Calculated properties

Crystal & Symmetry & System & Theory & Remark & Result \\
\hline
tetragonal Ga6AuLa & P4/mmm & - & DFT (PBEsol) & - & enthalpy of formation -0.5 eV/atom \\
orthorhombic Ag3FeF7 & Cmmm & - & DFT (r2SCAN) & - & largest Fe–ligand distance in the first coordination shell 1.951 angstrom \\
B2 FeSi & - & +0.5% (111) biaxial strain & DFT (PBEsol) & doubtful: the k-mesh, or the interpolation on it, may be too coarse & mean density of states in a window of roughly ±0.2 eV centred on EF 0.351 states/eV per atom; average electron speed at the Fermi level 1.641 10⁵ m/s \\
monoclinic MnBSi & P2_1/m & - & PBEsol+DMFT & - & largest persistent d-electron local moment in the paramagnet 0.150 μ_B; largest unscreened (instantaneous) d-shell local moment 1.838 μ_B; quasiparticle mass renormalization 1.287 \\
orthorhombic CaSr2NAs & Imma & - & TASK & - & CBM effective mass 0.33 m_0 \\
rhombohedral C4Cl3CoO4Si & R3 & - & r²SCAN+rVV10 & - & enthalpy of formation -0.9 eV/atom \\
H2VO3 & C2/c & spins alternating (001) planes & r²SCAN+D3(BJ) & - & net magnetization 0.0 Bohr magnetons per atom \\
ZnAc2O4 & I4/mmm & -0.5% biaxial strain in the (001) plane & DFT (r2SCAN) & - & CBM effective mass 0.49 m_0 \\